Computed values

## YLiNCl (11-20) [R3m, rhombohedral], 7.0 Å slab
HSE06@PBE results
electron affinity: 1.50 eV

## chalcopyrite MgSiAs2 [I-42d], (110) surface, 6.3 Å film
HSEsol results
electron affinity: 4.56 eV

## h-BN-type magnesium monoxide (0001), 8.5 Å slab
DFT (PBEsol) results
electron affinity: 2.33 eV
measured: MgO (Fm-3m): electron affinity 1 eV

## BiSbSe<sub>3</sub> (100) [Pnma, orthorhombic], 17.4 Å slab
DFT (PBEsol) results
electron affinity: 4.32 eV

## InBPSb (11-20) [P3m1, trigonal], 5.9 Å slab
DFT (PBE) results
electron affinity: 4.58 eV

## AlIn<sub>2</sub>ScN<sub>4</sub> (010) [Cm, monoclinic], 8.5 Å slab
DFT (PBE) results
electron affinity: 3.64 eV

## ZnMgO<sub>2</sub> (11-20) [R3m, rhombohedral], 6.5 Å slab
DFT (PBEsol) results
electron affinity: 3.65 eV

## CdHgSSe [R3m], (11-20) surface, 4.3 Å film
hybrid DFT (HSE06) results
electron affinity: 3.83 eV